Simulation summary

With r2SCAN0, we obtain for Pt2ZrS2Se4 (Cm) a theoretical widest gap in the density of states around E_F of 1.938 eV and a theoretical HOMO-LUMO energy gap ΔE_HL of 1.938 eV.
With r²SCAN, we obtain for a neutral Mg vacancy defect (next to 4 Mg and 4 Sc) in ZnScMg2 (F-43m) (32 atoms per supercell, pure elements as reference) a formation enthalpy of -0.10 eV.
Calculations on neutral As on the Nb site (site 1 of 6) in Nb3TaAsP3 (Cm) (32 atoms per supercell, pure elements as reference) with PBEsol yield a formation enthalpy of 4.52 eV.
With HSEsol, we obtain for a neutral W vacancy (site 1 of 3) in TaNbW6 (Cmmm) (32-atom cell) an average DOS within approximately ±0.4 eV of the Fermi level of 0.419 states/eV per atom.
Calculations on substitutional Bi on the Se site in 2H-NbSe2 (P6_3/mmc) (sublattice concentration 1/36) with rev-vdW-DF2 (remark: doubtful: the cells may differ in a second way, such as a distortion that only some of them made, so their differences needn't come from the stated change) yield an average DOS within approximately ±0.4 eV of the Fermi level of 0.699 states/eV per atom.
With r²SCAN, we obtain for MoPt9Cu2 (P4/mmm) a unit-cell parameter a of 3.887 Å and a cell parameter along the c axis of 11.66 Å.
Calculations on the neutral Rh self-interstitial in Ga4CoRh2La (R-3m) (32 atoms per supercell, pure elements as reference) with r²SCAN yield a formation enthalpy of 0.45 eV.
With HSE06, we obtain for a Pt4Co5(110) slab (I4/mmm) (thickness t = 11.1 Å) (remark: doubtful: the cells may be in different spin or electronic states, so their differences needn't come from the stated change) an average DOS within approximately ±0.2 eV of the Fermi level of 0.335 states/eV per atom and a spin polarisation of the electronic states near the Fermi level of -29.79 %.
Calculations on a RhLiSe2(10-10) slab (P-3m1) (thickness t = 16.3 Å) with r²SCAN yield an average nearest-neighbor distance of 2.527 Å, a film thickness measured between the outermost atomic centers of 15.00 Å and a separation of the closest pair of atoms of 2.390 Å.
Calculations on a NiRb2H4(100) slab (I4/mmm) (thickness t = 8.8 Å) with PET-OMat-S (machine-learned potential) yield a surface formation energy of 0.22 J/m².
With SCAN+rVV10, we obtain for Ti6C3O2 (C2/m) (remark: doubtful: it includes the strain energy of another functional's geometry) a formation energy from the elements of -1.75 eV per atom.
With PBEsol, we obtain for substitutional Cd on the Al site (12-fold site) in Al5RhCa (P4/mmm) (sublattice concentration 1/20) an average DOS within approximately ±0.4 eV of the Fermi level of 0.368 states/eV per atom.